First-principles data

Compound & Space group & System & Method & Electronic density of states near the Fermi level (within about 0.4 eV) [states/eV per atom] \\
\hline
AgPd$_{2}$Zn & P4/mmm, no. 123 & neutral Ag monovacancy, 32-atom cell & HSE06 & 0.191 \\